{"compound": "W2MoO9", "space_group": "#65", "method": "PET-MAD-S 1.6 (machine-learned potential)", "bulk modulus B [GPa]": 167}
{"compound": "LiLa2ZnGa2", "space_group": "#187", "method": "WC", "remark": "doubtful: it includes the strain energy of another functional's geometry", "E_form [eV atom⁻¹]": -0.38}
{"compound": "Au3Cu4", "space_group": "#44", "system": "ε_biax = +2% in the (001) plane", "method": "DFT (PBE)", "density of states N(E) averaged over approximately EF ± 0.2 eV [states/eV per atom]": 0.286}
{"compound": "Sr2RuTaO6", "space_group": "P4/mmm", "method": "DFT (PBE)", "volume per atom [Å3/atom]": 13.0}